Computed values

formula & space group & case & theory & IP [eV] \\
\hline
NbBa2N3 & C2/c, No. 15 & (001) slab, outermost layer N, subsurface Ba, from the bulk band edges & r2SCAN meta-GGA & 3.98 \\